{"compound": "MgNbIrNi", "space_group": "F-43m", "system": "Ru substituting for Ir, 1 in 8", "method": "PBEsol", "substitution energy [eV]": 0.65}
{"compound": "NbSe2", "space_group": "No. 194", "system": "Na_Nb center (site 2 of 2), 1 in 12", "method": "r²SCAN+rVV10", "remark": "doubtful: it includes the strain energy of another functional's geometry", "substitution energy [eV]": 2.69}
{"compound": "FeCo4Ga3", "space_group": "P4/mmm", "system": "Ni substituting for Fe, 1 in 4", "method": "PBEsol", "substitution energy [eV]": 0.40}
{"compound": "In2TeSe", "space_group": "R-3m", "system": "S substituting for Se, 1 in 7", "method": "PBEsol", "substitution energy [eV]": 0.08}
{"compound": "Ni2AgIn", "space_group": "No. 164", "system": "Mg_In center (6-fold site), 1 in 9", "method": "HSE06", "remark": "doubtful: it includes the strain energy of another functional's geometry", "substitution energy [eV]": 0.37}
{"compound": "CsLi2YBr6", "space_group": "P1", "system": "Cd substituting for Li (site 2 of 2), 1 in 6", "method": "LDA", "remark": "doubtful: it includes the strain energy of another functional's geometry", "substitution energy [eV]": 3.36}
{"compound": "MoSn2", "space_group": "No. 140", "system": "Al_Sn center, 1 in 16", "method": "PBEsol", "substitution energy [eV]": 0.30}
{"compound": "Ti2InN", "space_group": "No. 194", "system": "Fe_Ti center, 1 in 16", "method": "r²SCAN", "substitution energy [eV]": 2.57}
{"compound": "L10 NiPt", "system": "Al_Ni center, 1 in 16", "method": "SOGGA", "remark": "doubtful: it includes the strain energy of another functional's geometry", "substitution energy [eV]": -2.27}
{"compound": "Cd2Zn2S3Se", "space_group": "R3m", "system": "In substituting for Cd (site 1 of 2), 1 in 8", "method": "LDA", "remark": "doubtful: it includes the strain energy of another functional's geometry", "substitution energy [eV]": 0.97}
{"compound": "τ4-FeAl3Si2", "space_group": "No. 60", "system": "Zn_Si center, 1 in 8", "method": "BLYP", "remark": "doubtful: it includes the strain energy of another functional's geometry", "substitution energy [eV]": 0.06}
{"compound": "NbPd5Ag2", "space_group": "No. 139", "system": "Au_Pd center (next to 4 Ag, 2 Nb and 6 Pd), 1 in 20", "method": "vdW-DF3-opt2", "remark": "doubtful: it includes the strain energy of another functional's geometry", "substitution energy [eV]": 0.24}
{"compound": "thortveitite-type Sc2Ge2O7", "space_group": "No. 12", "system": "Cr_Ge center, 1 in 6", "method": "r²SCAN", "substitution energy [eV]": -0.62}
{"compound": "Ti2PdZn", "space_group": "No. 216", "system": "Mn_Ti center (next to 4 Pd and 4 Ti), 1 in 16", "method": "HSE06", "substitution energy [eV]": 0.24}
{"compound": "TiPdZn2", "space_group": "No. 216", "system": "Cu_Pd center, 1 in 8", "method": "LDA", "remark": "doubtful: it includes the strain energy of another functional's geometry", "substitution energy [eV]": 0.90}
{"compound": "ZnSe", "space_group": "No. 160", "system": "Ag_Zn center (site 1 of 3), 1 in 12", "method": "OFR2", "remark": "doubtful: it includes the strain energy of another functional's geometry", "substitution energy [eV]": 1.97}
{"compound": "NbVMo3", "space_group": "C2/c", "system": "Fe substituting for Mo (next to 7 Mo, 6 Nb and 1 V), 1 in 18", "method": "r²SCAN", "substitution energy [eV]": 1.28}
{"compound": "PdNi2Si3", "space_group": "No. 99", "system": "Sb_Si center (site 1 of 6), 1 in 24", "method": "MS-B86bl", "remark": "doubtful: it includes the strain energy of another functional's geometry", "substitution energy [eV]": 1.85}
{"compound": "thortveitite-type In2Ge2O7", "space_group": "No. 12", "system": "Pd_Ge center, 1 in 6", "method": "optB88-vdW", "remark": "doubtful: it includes the strain energy of another functional's geometry", "substitution energy [eV]": 5.93}
{"compound": "K3H2F", "space_group": "No. 139", "system": "Cl_F center, 1 in 9", "method": "r²SCAN+D3(BJ)", "substitution energy [eV]": 1.58}
{"compound": "Ga2AlAs3", "space_group": "R3", "system": "Zn substituting for Al (site 2 of 2), 1 in 4", "method": "PET-OMat-S (machine-learned potential)", "substitution energy [eV]": 0.78}
{"compound": "Cu3NbS2Te2", "space_group": "Cmm2", "system": "Se substituting for S, 1 in 8", "method": "SevenNet-0 (machine-learned potential)", "substitution energy [eV]": 0.13}
{"compound": "Ba2Au3SnSb4", "space_group": "No. 21", "system": "Sr_Ba center, 1 in 6", "method": "PET-OMAD-S (machine-learned potential)", "substitution energy [eV]": 0.37}
{"compound": "Ta10Ge7", "space_group": "P-31m", "system": "In substituting for Ge (6-fold site), 1 in 14", "method": "r²SCAN", "substitution energy [eV]": 2.65}